Calculated properties

cubic rubidium hexabromostannate(IV); GW (G₀W₀@r²SCAN); calculated electronic band gap: 3.5 eV